{"compound": "a-InGaZnO4 model prepared by cooling at 270 K/ps", "system": "O atom (bonded to 2 Ga and 1 Zn; 3.38 Å from the defect) at interstitial H (charge +1; as a hydroxyl; nearest metals Zn at 2.3 Å, Zn at 2.4 Å, Ga at 2.5 Å, Ga at 2.8 Å and In at 3.2 Å)", "method": "LAK on r2SCAN geometries", "remark": "such values missed their lab check; a learned potential made the glass", "¹⁷O C_Q [MHz]": 5.22}
{"compound": "amorphous In-Ga-Zn oxide (In:Ga:Zn = 1:1:4)", "system": "O atom (bonded to 4 Zn; 3.52 Å from the defect) at an O vacancy holding one H (charge -1; as H on metal; the missing O was bonded to 4 Zn; nearest metals Zn at 1.1 Å, Zn at 1.6 Å, Zn at 2.2 Å, Zn at 3.2 Å and Zn at 3.3 Å)", "method": "LAK on r2SCAN geometries", "remark": "such values missed their lab check; a learned potential made the glass; metals trap two of the electrons, and in HSE06 such forms are almost never as stable as charge +1; includes a lasting rearrangement of the glass", "¹⁷O C_Q [MHz]": 3.66}
{"compound": "W replacing Hf near the interface of an amorphous HfO2 layer on amorphous InGa3Zn2O8", "system": "d = 0.6 Å from interface 2 into a-HfO2, local coordination 6 × O", "method": "HSE06 hybrid DFT", "remark": "one site in one model; this method missed its lab check", "(+2/+1) charge transition level above the VBM of amorphous InGa3Zn2O8 [eV]": 2.76, "E_CBM(a-InGa3Zn2O8) − ε(+2/+1) [eV]": 0.10, "(+2/+1) charge transition level above the VBM of amorphous HfO2 [eV]": 2.69, "E_CBM(a-HfO2) − ε(+2/+1) [eV]": 2.86}
{"compound": "gas-phase reaction SiCl4(NHMe2) → SiCl4 + HNMe2", "method": "ωB97M(2)//PBE0-D3(BJ)", "remark": "not checked against measurements", "bond dissociation enthalpy at 298 K [kJ/mol]": 19.9}